Calculations on Na2Li2Cr3F12 (space group P42/n) with r2SCAN+U yield a volume of 11.2 Å³/atom.
Calculations on Cu2SnS4 (space group R-3m) with DFT-PBE yield a volume of 19.9 Å³/atom.
Calculations on CeMg₃Al₃C₃ (space group R3̄m) with DFT-r2SCAN yield a computed band gap of 0.00 eV.
With DFT-PBE, we obtain for Ti₃HC₂O₂ (space group P3̄m1) a formation energy of -1.54 eV/atom.
With DFT-r2SCAN, we obtain for TlFe₂S₂ (space group Cmcm) (remark: the magnetic order is undecided) a largest atomic moment of 2.94 μB and a magnetisation of 0.00 T.
With rev-vdW-DF2, we obtain for tellurium(II) bromide (space group P2₁/c) a net magnetic moment of 0.00 μB/atom.
Calculations on Ba₂(SeO₃)(SeO₄) (space group Pm) with r2SCANh yield a computed least direct gap of 5.11 eV, a density of 4.98 g/cm³ and an energy above competing phases of 11 meV/atom.
With DFT-HSE06, we obtain for RaAl2O4 (space group I-4) a computed band gap of 5.37 eV.
With DFT-r2SCAN, we obtain for NaGeTaO₅ (space group C2/c) a net magnetic moment of 0.00 μB/atom.
Calculations on NaCoF3 (space group Cmcm) with spin-polarised G₀W₀@HSE06 yield a margin from the conduction edge up to the lowest empty d level by G0W0 from HSE06 of 0.49 eV.
Calculations on Lu₄Ta₂O₁₁ (space group P2) with DFT-PBE yield a net magnetic moment of 0.00 μB/atom.
With DFT-PBE, we obtain for K₂Mn₃S₄ (space group P2/c) a largest atomic moment of 3.73 μB, a magnetisation of 0.00 T and a lead of parallel spins over the best other order of -525 meV per magnetic atom.